First-principles data

| Formula | Symmetry | Method | Result |
|---|---|---|---|
| MoP2O7 | C2 | r2SCAN+U shifted to the HSE06 gap | n (λ = 589 nm, E at 39° to c) 1.94; refractive index along the b axis at 589 nm 2.07; index of refraction at 589 nm along a principal axis tilted 27° from a 2.11 |
| cesium rubidium phosphide (CsRbP3) | Fmmm | r2SCAN+rVV10 shifted to the HSE06 gap | refractive index n_a at 589 nm 3.36; refractive index along the b axis at 589 nm 2.31; RI at 589 nm (along c) 4.24 |
| CaZnPI | R-3m | r2SCAN+rVV10 shifted to the HSE06 gap | ordinary refractive index at 589 nm 2.79; RI at 589 nm (along c) 2.64 |
| mercury niobium iodide (HgNbI6) | C2/m | r2SCAN+rVV10 shifted to the HSE06 gap | n (λ = 589 nm, E at 51° to c) 1.39; real part of the refractive index at 589 nm with the electric field 19° off the b axis 3.08; index of refraction at 589 nm along a principal axis tilted 34° from a 3.44 |